{"formula": "Na₂IrN", "sg": "Immm, orthorhombic", "case": "neutral vacancy on the nitrogen sublattice (V_N)", "xc": "r2SCAN", "vacancy formation energy of the most electronegative element [eV]": 3.71, "change in total cell magnetization due to one vacancy [μ_B]": 0.81}
{"formula": "GaCr₃O₆", "sg": "I4₁/amd, tetragonal", "case": "neutral vacancy on the oxygen sublattice (V_O)", "xc": "r2SCAN", "vacancy formation energy of the most electronegative element [eV]": 4.65, "change in total cell magnetization due to one vacancy [μ_B]": 0.00}
{"formula": "Fe₂Co", "sg": "I4/mmm, tetragonal", "case": "neutral vacancy on the cobalt sublattice (V_Co)", "xc": "r2SCAN", "vacancy formation energy of the most electronegative element [eV]": 2.30, "change in total cell magnetization due to one vacancy [μ_B]": -1.59}
{"formula": "Re3N", "sg": "P63/mmc", "case": "neutral N vacancy", "xc": "r2SCAN", "vacancy formation energy of the most electronegative element [eV]": 0.82, "change in total cell magnetization due to one vacancy [μ_B]": 0.00}
{"formula": "TiGe2", "sg": "Cmcm", "case": "neutral Ge vacancy", "xc": "r2SCAN", "vacancy formation energy of the most electronegative element [eV]": 0.07, "change in total cell magnetization due to one vacancy [μ_B]": 0.00}
{"formula": "T1-pentamolybdenum trisilicide", "case": "neutral vacancy on the silicon sublattice (V_Si)", "xc": "r2SCAN", "vacancy formation energy of the most electronegative element [eV]": 2.54, "change in total cell magnetization due to one vacancy [μ_B]": 0.00}
{"formula": "HfGe", "sg": "Fm-3m, cubic", "case": "neutral vacancy on the germanium sublattice (V_Ge)", "xc": "r2SCAN", "vacancy formation energy of the most electronegative element [eV]": 2.78, "change in total cell magnetization due to one vacancy [μ_B]": 0.00}
{"formula": "PtGe₂O₆", "sg": "Pbcn, orthorhombic", "case": "neutral vacancy on the oxygen sublattice (V_O)", "xc": "r2SCAN", "vacancy formation energy of the most electronegative element [eV]": 3.44, "change in total cell magnetization due to one vacancy [μ_B]": 0.00}